Simulation summary

## BiGa2AlN4 [I-4]
SevenNet-l3i5 (machine-learned potential) results
formation energy: -0.28 eV per atom

## CsKCdPb [No. 40]
LDA results
remark: doubtful: it includes the strain energy of another functional's geometry
formation energy: -0.19 eV per atom

## BaHfSe$_{3}$ [No. 140]
GGA-PBEsol results
formation energy: -1.64 eV per atom

## HfCuZn [No. 189]
r²SCAN results
formation energy: -0.25 eV per atom

## RuCuAl$_{2}$ [No. 44]
RPA@r²SCAN results
remark: doubtful: it includes the strain energy of another functional's geometry
formation energy: -0.32 eV per atom

## Ti$_{3}$VFe$_{4}$ [No. 123]
GGA-PBEsol results
formation energy: -0.39 eV per atom

## VPdGa [No. 194]
HSE results
remark: not the ground state; doubtful
formation energy: -0.39 eV per atom

## SrMg$_{2}$Au$_{2}$Si$_{2}$ [No. 166]
rSCAN results
remark: doubtful: it includes the strain energy of another functional's geometry
formation energy: -0.54 eV per atom